Simulation summary

Formula  Symmetry  System  Functional  Result
Ba4SeS7  P1  -  MACE-MPA-0+D3(BJ) (machine-learned potential)  isotropic aggregate VS 1.650 km/s; Debye temperature ΘD from the average sound velocity 178.5 K
Ga3Al2InN3P3  P31m  neutral N vacancy, 36-atom cell  DFT (PBE)  average outward displacement of the defect's nearest neighbors 0.013 angstrom; greatest distance moved by any host atom 0.555 angstrom